[r2SCAN+rVV10] clean anatase TiO2(101), Ti atom (bonded to 4 Cl, and to 2 O of the surface) of intact adsorbed TiCl4, coverage 0.86 per nm²: distance from Ti to its nearest bonded Cl neighbour = 2.22 Å, largest bond length d(Ti–Cl) = 2.55 Å, smallest r(Ti–O) to a substrate atom = 1.90 Å, longest Ti–O bond length to the surface = 1.91 Å, z coordinate relative to the highest non-hydrogen atom of the slab without adsorbate = 1.2 Å